Simulation summary

gas-phase ion-pair formation e⁻ + GaMe3(SMe2) → GaMe2(SMe2)⁺ + CH3⁻ + e⁻ / r2SCAN-D4//ωB97X-D3(BJ) (remark: not checked against measurements) / minimum energy thermochemically required for the reaction at 0 K: 8.11 eV